Computed values

With DFT-PBEsol, we obtain for orthorhombic ordered Sn0.25Si0.5Ge0.25 (Fmm2, orthorhombic) a shear modulus (Hill average) of 32.06 GPa, a Young's modulus (Hill average) of 82.45 GPa, an energy of mixing from SnSi3 and SnGe3 in the Fmm2 structure of 6.965 meV/atom, a Poisson's ratio (Hill average) of 0.286, a Vickers hardness (empirical estimate) of 4.841 GPa and a longitudinal speed of sound in a polycrystal of 5.130 km/s.
With DFT-PBEsol, we obtain for chlorine substituting for oxygen (ClO) (site 6 of 8) in monoclinic ordered Hf0.25Zr0.5Ti0.25O2 (Pm, monoclinic) (substituted fraction x = 1/16) a lattice constant a of 6.328 Å, a lattice constant b of 3.962 Å, a lattice constant c of 9.351 Å, a mean distance from the doped site to its 2 nearest neighbours of 2.540 Å and a change in volume per atom of -1.131 %.
Calculations on cubic ordered InAs0.25P0.75 (P-43m, cubic) with DFT-r2SCAN yield a shear modulus (Hill average) of 32.92 GPa, a Young's modulus (Hill average) of 84.60 GPa, an energy of mixing from InAs and InP in the F-43m structure of 4.268 meV/atom, a Vickers hardness (empirical estimate) of 4.970 GPa and a longitudinal speed of sound in a polycrystal of 4.714 km/s.
With DFT-PBEsol, we obtain for Cd substituting for Ga in GaAlO3 (R3c) (1 in 8) a net spin moment of the cell of 1 μB and a largest spin moment on one atom of 0.099 μB.